Q: What does DD-PBE0 on HSE06 geometries give for the F-Mn pair (F_N–Mn_Ga) in hexagonal GaN (charge +2, spin 2, about Cs symmetry, nucleus: Ga with 4 N at 1.93 to 1.98 Å, 3.13 Å from the atom with the most spin, mean of 2 alike)?
A: The nuclear quadrupole coupling constant (NQCC) of gallium-69 is 13.1 MHz and the site spin magnetisation (Voronoi-cell integration) is 0.003 electrons.

Task: estimate the rev-vdW-DF2 result for an ordered monolayer of the amine C4H11N (R-NH2 → RNH2*, R = butyl) on bare CoSi2(111), ending in a Si-Co-Si trilayer (5.47 × 10¹⁴ molecules/cm², 2 per cell) (remark: this kind of calculation missed its lab check; not every molecule is bonded to the surface).
Answer: SAM thickness (uncoated surface's top atom to molecules' top atom, H atoms excluded) 7.0 Å